Within r2SCAN on HSE06 geometries, a defect pair of an aluminum dopant on a hafnium site and a tantalum dopant on a hafnium site (Al_Hf–Ta_Hf) in o-HfO2 (Pca21) (charge -1, spin 1/2, about C1 symmetry, nucleus: Ta with 7 O at 1.97 to 2.33 Å, part of the defect and with the most spin) (remark: transition-metal guests' couplings missed their lab check; the electron may be partly the host's own; the orbital term is left out, and may be large; the isotropic part lacks core polarization; in a test radical the isotropic part was over 25% off the all-electron value) is found to have an A_dip(¹⁸¹Ta) (A∥ = A_iso + 2A_dip) of -65.2 MHz.